First-principles data

MgCoSb6 in Pn-3, cubic
functional: r2SCAN+rVV10
net magnetic moment μ: 0.00 μB/atom

CdIn4C4H10F12 in R3m, rhombohedral
functional: r2SCAN
net magnetic moment μ: 0.00 μB/atom

K2SiC23N(PF6)F6 in P1, triclinic
functional: r2SCAN+rVV10
net magnetic moment μ: 0.00 μB/atom

Cu3IrO5 in P21
functional: r2SCAN
net magnetic moment μ: 0.00 μB/atom

KSr5Ti4TaVN12 in P4mm, tetragonal
functional: r2SCAN
net magnetic moment μ: 0.00 μB/atom

Mg4Si in I4/mmm, tetragonal
functional: r2SCAN
net magnetic moment μ: 0.00 μB/atom

TiV2Se3 in P63/mmc, hexagonal
functional: r2SCAN+rVV10
net magnetic moment μ: 0.00 μB/atom

LuVO3 in Pnma
functional: r2SCANh
net magnetic moment μ: 0.40 μB/atom

ZnGa2Sb2Te in Imm2, orthorhombic
functional: r2SCAN
net magnetic moment μ: 0.00 μB/atom

AlVO2(BO3) in Cmc21, orthorhombic
functional: r2SCAN+U
net magnetic moment μ: 0.00 μB/atom

ZnHfMoO6 in Pbcn, orthorhombic
functional: r2SCAN
net magnetic moment μ: 0.00 μB/atom

Ti3CO3 in C2/m, monoclinic
functional: r2SCAN+rVV10
net magnetic moment μ: 0.00 μB/atom

Zn3TiO5 in Pc, monoclinic
functional: r2SCAN
net magnetic moment μ: 0.00 μB/atom

La2Ge2VN5 in P-1, triclinic
functional: r2SCAN
net magnetic moment μ: 0.00 μB/atom

PdZrF8 in Pmn21
functional: r2SCAN+rVV10
net magnetic moment μ: 0.00 μB/atom

Fe6Pd in P4/nmm, tetragonal
functional: r2SCAN
remark: the magnetic order is undecided
net magnetic moment μ: 0.00 μB/atom